A gain peak (mostly the free O-H stretch of hydrogen-bonded OH2 bonded to La) in the infrared difference spectrum (after less before, reacting groups only, field normal to the surface, 20 cm-1 line width) of the step La-O-H* + Hf(NMe2)4 → La-O-Hf(NMe2)3* + HNMe2 (earlier: LaCp3 binds at O-H and loses Cp as CpH, then H2O replaces the grafted group's Cp with OH, releasing CpH (twice)) on (101) surface of α-cristobalite SiO2 with 4.9 Q³ silanols/nm² (slab model with a cell area of 1.6 nm²) was studied in r2SCAN+rVV10 (remark: such values missed their lab check in r2SCAN+rVV10; other bonds also changed, which the equation doesn't show; the product may have lower forms), where its harmonic vibrational wavenumber ν̃ equals 3841 cm^-1.